{"formula": "amorphous In-Ga oxide (In:Ga = 1:2)", "case": "O atom (bonded to 1 In and 2 Ga; 3.29 Å from the defect) at interstitial H (charge -1; as a hydroxyl; nearest metals Ga at 2.3 Å, Ga at 2.4 Å, Ga at 2.6 Å, Ga at 3.0 Å and In at 3.3 Å)", "xc": "r²SCAN", "remark": "such values missed their lab check; a learned potential made the glass; metals trap two of the electrons, and in HSE06 such forms are almost never as stable as charge +1", "quadrupole coupling C_Q of ¹⁷O [MHz]": 4.54, "field-gradient asymmetry η": 0.74}
{"formula": "α-cristobalite SiO₂(101) surface with 4.9 single silanol groups/nm²", "case": "reaction Ga-O-H* + ZnEt2 → Ga-O-ZnEt* + C2H6 (next cycle's ligand exchange; following O-H* + GaMe3 → O-GaMe2* + CH4 and then O-GaMe2* + H2O → O-GaMe(OH)* + CH4 and then O-GaMe(OH)* + H2O → O-Ga(OH)2* + CH4; the grafted Ga is bonded to one O and one OH of the surface), 1.63 nm² supercell", "xc": "r²SCAN+rVV10", "remark": "the starting surface has a lower form", "highest occupied level of the slab (before the step, relative to vacuum) [eV]": -7.76, "lowest unoccupied level of the slab (before the step, relative to vacuum) [eV]": -1.70, "change in the cell's outward dipole (at the transition state, from the surface before the step) [e Å]": 0.03}
{"formula": "an N vacancy near the interface of Si3N4 on the polar faces of Al0.25Ga0.75N", "case": "1.5 Å into the amorphous Si3N4 from interface 1, the metal face, (0001), of Al0.25Ga0.75N against Si3N4, total charge +1, reaction: the N vacancy + H2 → 2 H on its cations", "xc": "HISS + transition-state theory with a kT/h prefactor", "remark": "one path at one site in one model; the bonds that change differ from those named; not checked against measurements", "log10 of the zero-point-corrected forward rate per second (at 125 °C)": 4.5, "log10 of the zero-point-corrected forward rate per second (at 400 °C)": 8.1, "log10 of the zero-point-corrected reverse rate per second (at 125 °C)": 0.2, "log10 of the zero-point-corrected reverse rate per second (at 400 °C)": 5.6}
{"formula": "gaseous BMe3(OH2)", "case": "name: aquatrimethylboron", "xc": "binary-encounter-Bethe (BEB) theory on G0W0 levels//ωB97X-D3(BJ)", "remark": "not checked against measurements", "total electron-impact ionization cross section at 100 eV [Å²]": 14.4, "total electron-impact ionization cross section at 200 eV [Å²]": 11.3, "total electron-impact ionization cross section at 500 eV [Å²]": 6.61, "total electron-impact ionization cross section at 1000 eV [Å²]": 4.00}
{"formula": "porous organosilicate glass (SiCOH) with two methyl groups to three Si (modelled as Si27C18O45H54)", "case": "reaction Si-O + CH3OH → Si-OCH3 + H-O of one molecule with one Si-O bond, at one 1.63 Å bond picked for a low product, with the attacked Si bonded to 3 O and 1 C, and the leaving O to 2 Si at an angle of 138° to the bond", "xc": "PBE0-D3(BJ) on r²SCAN+rVV10 geometries", "remark": "the same calculation in r2SCAN+rVV10 missed its lab check on reaction energies; the glass is a bond-switching model", "reaction energy (from the free gas and the empty glass, negative if favourable) [eV]": -0.45}
{"formula": "amorphous oxide of In and Ga in the atomic ratio 1:1", "case": "O atom (bonded to 2 In and 1 Ga; 2.98 Å from the defect) at an O vacancy holding one H (charge -1; as H on metal; the missing O was bonded to 3 In and 1 Ga; nearest metals In at 1.6 Å, Ga at 1.7 Å, In at 2.4 Å, In at 2.4 Å and Ga at 3.6 Å)", "xc": "HSE06 on r²SCAN geometries", "remark": "such values missed their lab check; a learned potential made the glass; metals trap two of the electrons, and in HSE06 such forms are almost never as stable as charge +1", "quadrupole coupling C_Q of ¹⁷O [MHz]": 5.55}
{"formula": "reaction Ir(acac)(CO)2* → Ir(acac)(CO)* + CO* on Ir(211) precovered with 7.7 CO per nm²", "case": "1.82 nm² cell, acac: acetylacetonate", "xc": "r²SCAN+rVV10//rev-vdW-DF2", "remark": "the same calculation in rev-vdW-DF2 missed its lab check on clean surfaces' barriers", "energy of the transition state relative to the gas-phase reactant [eV]": -2.73, "energy of the transition state less that on the clean surface, both relative to the gas [eV]": 2.37}
{"formula": "MoS₂, 6 layers, stacking AbA BcB AbA BcB CaC BcB", "case": "stacking written from the bottom layer up, anion sites capitalized", "xc": "HSE06 on r²SCAN+rVV10 geometries", "remark": "not checked against measurements", "mean electrostatic potential at layer 2's atoms minus layer 1's (from the bottom) [mV]": -42.2, "mean electrostatic potential at layer 3's atoms minus layer 2's (from the bottom) [mV]": 50.0, "mean electrostatic potential at layer 4's atoms minus layer 3's (from the bottom) [mV]": -51.0, "mean electrostatic potential at layer 5's atoms minus layer 4's (from the bottom) [mV]": -50.7, "mean electrostatic potential at layer 6's atoms minus layer 5's (from the bottom) [mV]": 42.1}
{"formula": "IrAl", "sg": "Pm-3m, #221", "case": "antimony diffusing by the vacancy mechanism, on the Ir sublattice, in a pair with one Ir vacancy", "xc": "PBEsol on r²SCAN geometries", "remark": "not checked against measurements; may not be converged with the cell's size", "solute-vacancy binding energy (positive if they attract) [eV]": 0.31}
{"formula": "amorphous HfSiO4", "case": "reaction Si-O + HBr → Si-Br + H-O of one molecule with one Si-O bond, at one 1.6 Å bond picked as typical, with the attacked Si bonded to 4 O, and the leaving O to 2 Si at an angle of 131° to the bond, in the product", "xc": "r²SCAN+rVV10", "remark": "a learned potential made the glass; the molecule splits at another bond first; the attacked bond doesn't fully break", "distance from the attacked Si to the leaving O [Å]": 1.94, "distance from the attacked Si to the molecule's Br [Å]": 2.30, "distance from the molecule's Br to the transferred H [Å]": 2.69, "distance from the leaving O to the transferred H [Å]": 0.98}
{"formula": "amorphous 1:3:6 indium-gallium-zinc oxide", "case": "O atom (bonded to 1 Ga and 3 Zn at 1.90 to 2.09 Å), pristine structure from quench run 5", "xc": "HSE06 on r²SCAN geometries", "remark": "such values missed their lab check; a learned potential made the glass; the sign means little, as η is near 1", "quadrupole coupling C_Q of ¹⁷O [MHz]": 2.68}
{"formula": "bare Co(0001)", "case": "band of the Mo-O stretch of O bonded to Co and Mo (one mode per cell) at the reacting site after the step MoO2Cl2 → MoO2Cl* + Cl*, 0.8 nm² cell", "xc": "GGA-PBEsol", "remark": "the product may have lower forms", "mean length of the stretching bonds [Å]": 1.768}